DFT results

* TiPtSe2Te2 (P3m1), uniaxial ε_[1-100] = +3%, ε⊥ = 0: rev-vdW-DF2 computed band gap 0.00 eV
* Cr2Te3 (R-3): MS-B86bl computed band gap 0.00 eV
* Pd5PbAs (P4/mmm): HSEsol computed band gap 0.00 eV
* Y5N (R-3m): r2SCAN+SOC computed band gap 0.00 eV
* Sc4C3 (I-43d), +0.5% biaxial strain in the (001) plane: HSE06 computed band gap 1.05 eV
* C3H3P7S3 (P-1): HSE06+D3(BJ) computed band gap 0.20 eV
* K2CaHfSe4 (P2/m): HSE06 computed band gap 1.75 eV
* Y4GaAlN6 (C2/m), at the lattice parameters of Y4GaScN6: GW (G0W0@r2SCAN) computed band gap 1.70 eV